Calculations on a sheet of Ti4S4Te3Se with CHGNet 0.3.0 (machine-learned potential) (remark: doubtful: the cell and its end members may not have kept one structure) yield a mixing energy relative to isostructural TiSSe and TiSTe sheets of -3.139 meV per atom.

With r²SCAN, we obtain for a 2D form of Ti2S2TeSe (remark: doubtful: it includes the strain energy of another functional's geometry) a mixing energy relative to isostructural TiSSe and TiSTe sheets of 8.120 meV per atom.